Calculated properties

At the r2SCAN meta-GGA level, Ca2H3Br (P-3m1) (at 300 K) shows a lattice part of the thermal conductivity along c of 1.6 W/mK. At the r²SCAN + SOC level, Fe4Ir2AlSi (P-4m2, no. 115) shows an Ir orbital magnetic moment (spin quantization axis along c) of 0.025 Bohr magnetons, a Si orbital magnetic moment (spin quantization axis along c) of -0.002 Bohr magnetons, an orbital moment per Ir atom (M ∥ a) of 0.027 Bohr magnetons and an orbital moment per Si atom (M ∥ a) of -0.003 Bohr magnetons. At the HSE06 + SOC level, YPtGe2 (Immm) shows an undoped b-axis Seebeck coefficient at 300 K of 7 uV/K and an undoped b-axis Seebeck coefficient at 600 K of 11 uV/K. According to r²SCAN + SOC, Tl2RuCl6 (I4/mmm) has a Ru orbital magnetic moment (spin quantization axis along c) of 0.017 Bohr magnetons and an orbital moment per Ru atom (M ∥ a) of 0.117 Bohr magnetons.